TaVN (P4/nmm), neutral V-on-Ta antisite, 24-atom cell by SCAN → D(E) averaged from about 0.4 eV below to about 0.4 eV above E$_{F}$ 0.493 states/eV per atom
Li3In (I4/mmm), neutral In vacancy, 32-atom cell by DFT-PBE → D(E) averaged from about 0.4 eV below to about 0.4 eV above E$_{F}$ 0.388 states/eV per atom
TiP-type zirconium monoarsenide, Si$_\text{As}$ center (site 2 of 2), 1 in 16 by DFT-PBE → D(E) averaged from about 0.4 eV below to about 0.4 eV above E$_{F}$ 0.366 states/eV per atom
Ge4 Si3 Sn1 (P3m1) by DFT-PBEsol → D(E) averaged from about 0.4 eV below to about 0.4 eV above E$_{F}$ 0.101 states/eV per atom
ZrMoSe2Te2 (P3m1), Sb substituting for Se (next to 3 Zr), 25% Sb by DFT-PBE → D(E) averaged from about 0.4 eV below to about 0.4 eV above E$_{F}$ 0.469 states/eV per atom
Hf8 N5 (P$\bar{4}$m2), V$_\text{N}$ (q = 0) center (site 4 of 4), 26-atom cell by DFT-r2SCAN → D(E) averaged from about 0.4 eV below to about 0.4 eV above E$_{F}$ 0.403 states/eV per atom
tetragonal BaNi$_{2}$P$_{4}$ by DFT-PBEsol → D(E) averaged from about 0.4 eV below to about 0.4 eV above E$_{F}$ 0.372 states/eV per atom
As1 B1 Ga1 P1 (R3m), Ge$_\text{As}$ center, 1 in 7 by DFT-r2SCAN → D(E) averaged from about 0.4 eV below to about 0.4 eV above E$_{F}$ 0.108 states/eV per atom